With LAK on r2SCAN geometries, we obtain for an In atom (neighbours O at 2.10, 2.13, 2.15, 2.17 and 2.21 Å; nearest metal In at 3.20 Å; 4.49 Å from the defect) at an O vacancy with one H 2.9 Å away (charge 0; as H on metal; the missing O was bonded to 3 In; the metals nearest to the vacant site are In at 2.1 Å, In at 2.5 Å, In at 2.6 Å, Ga at 2.7 Å and Ga at 3.1 Å) in amorphous oxide with a metal composition of In:Ga:Zn = 2:1:3 (remark: a learned potential made the glass; the structure isn't a minimum in HSE06; it may ionize in a larger cell; this form is never the stable one in HSE06) an integrated s spin density within the atom's PAW sphere of 0.004 electrons, an α minus β p-electron population in the atom's PAW sphere of 0.000 electrons and an on-site d spin population (PAW sphere) of 0.001 electrons. Calculations on an O atom (neighbours Ga at 1.91 Å (which has 4 O), Zn at 2.03 Å (4 O), Zn at 2.10 Å (4 O), Zn at 2.11 Å (4 O); 4.36 Å from the defect) at an O vacancy holding one H (charge 0; as H on metal; the missing O was bonded to 1 In and 2 Zn; nearest metals Zn at 1.6 Å, In at 2.1 Å, In at 2.5 Å, Ga at 3.0 Å and Zn at 3.0 Å) in amorphous oxide with a metal composition of In:Ga:Zn = 1:1:4 with LAK on r2SCAN geometries (remark: a learned potential made the glass; this form is never the stable one in HSE06) yield an integrated s spin density within the atom's PAW sphere of 0.005 electrons and an α minus β p-electron population in the atom's PAW sphere of 0.040 electrons. With LAK on r2SCAN geometries, we obtain for an In atom (neighbours O at 2.04, 2.06, 2.10, 2.11 and 2.31 Å; nearest metal Zn at 2.94 Å; 7.41 Å from the defect) at an O vacancy holding one H (charge 0; as H on metal; the missing O was bonded to 2 In and 2 Zn; nearest metals Zn at 1.7 Å, Zn at 1.8 Å, Ga at 2.7 Å, In at 2.7 Å and Ga at 3.3 Å) in amorphous phase of InGaZnO4 (270 K/ps quench) (remark: a learned potential made the glass; it may ionize in a larger cell; this form is never the stable one in HSE06) an integrated s spin density within the atom's PAW sphere of 0.002 electrons, an α minus β p-electron population in the atom's PAW sphere of 0.001 electrons and an on-site d spin population (PAW sphere) of 0.000 electrons. With LAK on r2SCAN geometries, we obtain for an H atom (neighbours Ga at 1.57 Å (which has 4 O); nearest O at 2.45 and 2.49 Å) at an O vacancy with one H 2.9 Å away (charge 0; as H on metal; the missing O was bonded to 3 Ga; the metals nearest to the vacant site are Ga at 1.7 Å, Ga at 1.8 Å, Ga at 2.2 Å, Ga at 3.4 Å and Ga at 3.4 Å) in amorphous ternary oxide containing gallium and zinc in a mole ratio of 5 to 1 (remark: a learned potential made the glass; this form is never the stable one in HSE06) an integrated s spin density within the atom's PAW sphere of 0.003 electrons. Calculations on a Ga atom (neighbours O at 1.85, 1.89, 1.90, 1.91 and 2.12 Å; nearest metal Ga at 2.85 Å; 4.37 Å from the defect) at an O vacancy holding one H (charge 0; as H on metal; the missing O was bonded to 3 Ga; nearest metals Ga at 1.5 Å, Ga at 1.7 Å, Ga at 2.7 Å, Ga at 2.8 Å and Ga at 3.4 Å) in amorphous form of Ga2O3 with HSE06 on r2SCAN geometries (remark: a learned potential made the glass; this form is never the stable one in HSE06) yield an integrated s spin density within the atom's PAW sphere of 0.003 electrons, an α minus β p-electron population in the atom's PAW sphere of 0.003 electrons and an on-site d spin population (PAW sphere) of 0.001 electrons. With HSE06 on r2SCAN geometries, we obtain for an In atom (neighbours O at 2.09, 2.16 and 2.17 Å; nearest metal Zn at 3.15 Å; 2.15 Å from the defect) with the most spin in its sphere at an O vacancy with one H 3.0 Å away (charge 0; as H on metal; the missing O was bonded to 2 Ga and 1 Zn; the metals nearest to the vacant site are Zn at 2.1 Å, In at 2.1 Å, In at 2.5 Å, Ga at 3.2 Å and Ga at 3.6 Å) in amorphous oxide with a metal composition of In:Ga:Zn = 2:3:1 (remark: a learned potential made the glass; this form is never the stable one in HSE06) an integrated s spin density within the atom's PAW sphere of 0.214 electrons, an α minus β p-electron population in the atom's PAW sphere of 0.083 electrons and an on-site d spin population (PAW sphere) of -0.001 electrons. Calculations on an In atom (neighbours O at 2.09, 2.11, 2.15, 2.17 and 2.34 Å; nearest metal Ga at 3.04 Å; 4.83 Å from the defect) at an O vacancy with two H 2.4 and 2.7 Å away (charge +1; as H2; the missing O was bonded to 1 In, 1 Ga and 1 Zn; the metals nearest to the vacant site are Ga at 2.0 Å, Zn at 2.0 Å, In at 2.9 Å, Ga at 3.1 Å and Ga at 3.2 Å) in amorphous oxide with a metal composition of In:Ga:Zn = 1:2:1 with LAK on r2SCAN geometries (remark: a learned potential made the glass; this form is never the stable one in HSE06) yield an integrated s spin density within the atom's PAW sphere of 0.003 electrons, an α minus β p-electron population in the atom's PAW sphere of 0.000 electrons and an on-site d spin population (PAW sphere) of 0.000 electrons. Calculations on an In atom (neighbours O at 2.06, 2.11, 2.19 and 2.33 Å; nearest metal In at 3.26 Å; 1.96 Å from the defect) with the most spin in its sphere at an O vacancy with one H 3.3 Å away (charge 0; as H on metal; the missing O was bonded to 1 In and 2 Zn; the metals nearest to the vacant site are In at 2.0 Å, In at 2.0 Å, In at 2.6 Å, In at 2.7 Å and In at 3.8 Å) in amorphous ternary oxide containing indium and zinc in a mole ratio of 2 to 1 with HSE06 on r2SCAN geometries (remark: a learned potential made the glass; it may ionize in a larger cell; this form is never the stable one in HSE06) yield an integrated s spin density within the atom's PAW sphere of 0.068 electrons, an α minus β p-electron population in the atom's PAW sphere of 0.056 electrons and an on-site d spin population (PAW sphere) of 0.009 electrons. Calculations on an In atom (neighbours O at 2.12, 2.14, 2.18, 2.21 and 2.25 Å; nearest metal In at 3.27 Å; 4.9 Å from the defect) at an O vacancy (charge +1; the missing O was bonded to 2 In, 1 Ga and 1 Zn; nearest metals Zn at 1.9 Å, Ga at 2.0 Å, In at 2.5 Å, In at 2.7 Å and Ga at 3.2 Å) in amorphous oxide with a metal composition of In:Ga:Zn = 4:1:1 with r2SCAN meta-GGA (remark: a learned potential made the glass; the structure isn't a minimum in HSE06; this form is never the stable one in HSE06) yield an integrated s spin density within the atom's PAW sphere of 0.001 electrons, an α minus β p-electron population in the atom's PAW sphere of 0.001 electrons and an on-site d spin population (PAW sphere) of 0.001 electrons. With LAK on r2SCAN geometries, we obtain for an O atom (neighbours Zn at 1.82 Å (which has 3 O), Zn at 1.94 Å (4 O), Zn at 1.94 Å (4 O); 3.07 Å from the defect) at an O vacancy with one H 2.4 Å away (charge 0; as H on metal; the missing O was bonded to 1 Ga and 3 Zn; the metals nearest to the vacant site are Ga at 1.7 Å, Zn at 2.1 Å, Zn at 2.1 Å, Zn at 2.5 Å and Ga at 3.2 Å) in amorphous ternary oxide containing gallium and zinc in a mole ratio of 1 to 5 (remark: a learned potential made the glass; this form is never the stable one in HSE06) an integrated s spin density within the atom's PAW sphere of 0.004 electrons and an α minus β p-electron population in the atom's PAW sphere of 0.054 electrons. With LAK on r2SCAN geometries, we obtain for an H atom (neighbours Ga at 1.61 Å (which has 3 O); nearest O at 2.68 and 2.79 Å) at an O vacancy holding one H (charge 0; as H on metal; the missing O was bonded to 2 In and 1 Ga; nearest metals Ga at 2.1 Å, In at 2.4 Å, In at 2.8 Å, In at 3.2 Å and In at 3.5 Å) in amorphous oxide with a metal composition of In:Ga:Zn = 10:1:1 (remark: a learned potential made the glass; it may ionize in a larger cell; this form is never the stable one in HSE06) an integrated s spin density within the atom's PAW sphere of 0.007 electrons. With LAK on r2SCAN geometries, we obtain for an O atom (neighbours Ga at 1.91 Å (which has 3 O), Zn at 1.93 Å (4 O), Zn at 2.00 Å (4 O), Zn at 2.00 Å (4 O); 3.81 Å from the defect) at an O vacancy holding one H (charge 0; as H on metal; the missing O was bonded to 1 In, 1 Ga and 1 Zn; nearest metals Ga at 2.1 Å, Zn at 2.2 Å, In at 2.2 Å, Zn at 3.3 Å and Zn at 3.5 Å) in amorphous In-Ga-Zn oxide (In:Ga:Zn = 1:3:6) (remark: a learned potential made the glass; it may ionize in a larger cell; this form is never the stable one in HSE06) an integrated s spin density within the atom's PAW sphere of 0.008 electrons and an α minus β p-electron population in the atom's PAW sphere of 0.048 electrons.